First-principles data

Hg1 S4 Se2 Zn5 in #8, +0.5% isotropic strain within the (001) plane by DFT (r2SCAN) => theoretical band gap 1.4 eV